Computed values

When the oxidation of the Si-Si bond of SiF-Si by ClO⁻ in water, at a corner of a ten-atom silicon cage capped with H as on a (111) face (cluster model) (1 M etchant, +3 explicit H2O, multi-step oxidation) is calculated with ωB97M-V/SMD//B3LYP-D4 (remark: this method missed its lab check; the vibrations don't confirm a saddle), the electronic energy of transition state 1 (silicon–oxygen bond formation) referenced to the infinitely separated reactants is -26.6 kJ mol⁻¹.